CoSi2(111) (bare, Si-Co-Si termination), surface Co atom (bonded to 7 Si, and to In of the adsorbate; 0.6 Å below the adsorbate-free surface's top heavy atom) beside intact adsorbed InMe3, surface coverage 0.91 nm⁻² / PBEsol ΔSCF on r²SCAN+rVV10 geometries (remark: its lab check passed, but had no case like this; its calibration, in a metal, may not carry over; at best metastable, as a reacted form is lower) / Co 2p3/2 core-level binding energy (CLBE, Fermi-level reference, aligned to one measured peak) 778.35 eV
pristine Co(0001), surface Co atom (bonded to 9 Co, and to 2 C of the adsorbate; 0.3 Å above the adsorbate-free surface's top heavy atom) beside intact adsorbed CoCp(CO)2, surface coverage 1.19 nm⁻² / PBEsol ΔSCF on r²SCAN+rVV10 geometries (remark: its lab check passed, but had no case like this; its calibration, in a metal, may not carry over; about the mean of a spin-split line) / Co 2p3/2 core-level binding energy (CLBE, Fermi-level reference, aligned to one measured peak) 778.20 eV
pristine Ru(0001), Co atom (bonded to 4 C and Co, and to 2 Ru of the surface; one of 2 alike) of intact adsorbed dicobalt hexacarbonyl tert-butylacetylene, surface coverage 0.63 nm⁻² / PBEsol ΔSCF on r²SCAN+rVV10 geometries (remark: its lab check passed, but had no case like this; partly dissociated, with a bond stretched by over 18%; its calibration, in a metal, may not carry over; less sure for a transition metal in a compound) / Co 2p3/2 core-level binding energy (CLBE, Fermi-level reference, aligned to one measured peak) 779.25 eV
pristine Mo(110), Co atom (bonded to H and 4 C, and to 3 Mo of the surface) of intact adsorbed dicobalt hexacarbonyl tert-butylacetylene, surface coverage 0.65 nm⁻² / PBEsol ΔSCF on r²SCAN+rVV10 geometries (remark: its lab check passed, but had no case like this; partly dissociated, with a bond stretched by over 18%; its calibration, in a metal, may not carry over; less sure for a transition metal in a compound) / Co 2p3/2 core-level binding energy (CLBE, Fermi-level reference, aligned to one measured peak) 779.31 eV